formula, space group, case, theory, remark, workfunction [eV]
Ni2H, P-3m1, "(10-10) surface, 10.9 Å film", HSE12s, doubtful, 3.5